Computed values

With ωB97M-V//r2SCAN+rVV10 with a CCSD(T) cluster correction, we obtain for the reaction Si2H6(g) + H* → SiH3* + SiH4(g) (exchange with a surface group; the molecule's Si atom gives one of its own H atoms to the leaving group, and takes the surface's) at a surface Si atom on H-terminated Si(001)-(2×1) under −1.5% biaxial strain (in-plane supercell area 2.29 nm²) (remark: not checked against measurements) an adsorption energy of the reactant before it reacts (negative values mean binding) of -0.47 eV, a reaction energy from separated reactants to separated products of -0.34 eV, an energy of reaction from isolated reactants to adsorbed products, before any product desorbs of -0.53 eV and an energy cost of desorbing the gaseous product from the surface of 0.19 eV. Calculations on the etch step (*O)2SiF2 + PF3(g) → (*O)SiF3 + *OPF2 (PF3 breaking the Si-O back bond; once the site has reacted with 1 HF) on a-SiO2 surface with OH coverage of 4.1 nm⁻² (reacting Si: initial d(Si-F) = 1.57, 1.58 Å, d(Si-O) = 1.60, 1.61 Å, 1.61 Å bond broken, 1.45 nm² supercell) with rev-vdW-DF2//r2SCAN+rVV10 (remark: not checked against measurements; one patch of a glass that a learned potential made; one site of one small amorphous model; the surface is metastable, as it has a lower form) yield a ΔE_ads prior to reaction (< 0 when bound) of -0.52 eV, an E_rxn (product minus isolated reactants) of -0.22 eV and a reaction energy at the most favourable site found (product relative to separated reactants) of -0.26 eV.